Sc3PdGa3Ge2 [P-62m] | r2SCAN | formation energy -0.77 eV per atom